Computed values

We ran r2SCAN + a Boltzmann size-effect model on D022 Al₃Ta (Al3Ti-type (D0_22) monocrystal with (110) top facet, current flow in the plane of that facet and normal to [11̄1], zero surface specularity) (remark: not checked against measurements; its bulk resistivity comes from a calculation that missed its lab check) and found that its electrical resistivity as a 5 nm thin film at 295 K is 77.5 μΩ-cm, its electrical resistivity as a 10 nm thin film at 295 K is 53.8 μΩ-cm and its electrical resistivity as a 20 nm thin film at 295 K is 39.9 μΩ-cm.
When ScNi [Pm3̄m, cubic] (monocrystalline with (111) top facet, current flow in the plane of that facet and normal to [101̄], zero surface specularity) is calculated with r2SCAN + a Boltzmann size-effect model (remark: not checked against measurements; its bulk resistivity comes from a calculation that missed its lab check), the electrical resistivity as a 5 nm thin film at 295 K is 17.2 μΩ-cm, the electrical resistivity as a 10 nm thin film at 295 K is 12.6 μΩ-cm and the electrical resistivity as a 20 nm thin film at 295 K is 10.3 μΩ-cm.